DFT results

5-cation-layer free-standing (100) slab of NaCl-type MgO (Fm-3m), bare surfaces / HSE06 on r2SCAN+rVV10 geometries (remark: not checked against measurements; the k-mesh can miss a band edge) / electron affinity E_vac − E_C (bulk E_C, avg. of both faces) -0.57 eV
near-interfacial O_i defect in an a-SiO2/a-InGaZnO4 stack, 6.2 Å into the amorphous InGaZnO4 from interface 2, bonded to 1 In + 1 O + 1 Zn at charge +2, bonded to 2 Ga + 1 In + 1 Zn at charge -2, Fermi level at the VBM of amorphous InGaZnO4, against O2 molecules / HSE (remark: one site in one model; includes a wider rearrangement of the stack; not converged with the cell's size; its depth differs with its charge; not checked against measurements) / ΔH_f (q = -2) 5.17 eV
amorphous indium gallium oxide with an atomic In:Ga ratio of 1:1, O atom (bonded to 1 In and 2 Ga at 1.87 to 2.14 Å), non-defective cell, melt-quench realization 3 / HSE06 on r2SCAN geometries (remark: such values missed their lab check; a learned potential made the glass) / ¹⁷O quadrupolar coupling constant C_Q 6.65 MHz
a shorted capacitor of polar (Pca21) HfO2 (001) between N-ended WN(0001) electrodes, 8 cation planes thick, NiAs-type WN strained to fit the film, abrupt single-domain model, polarization counted from cubic fluorite / LDA on r2SCAN+rVV10 geometries (remark: the same calculation in r2SCAN+rVV10 missed its lab check; the electrode is strained by up to 6.7%; an electrode reconstructed; includes any change in the interface's bonding) / n-type Schottky barrier for P away from the electrode relative to P toward it -2.32 eV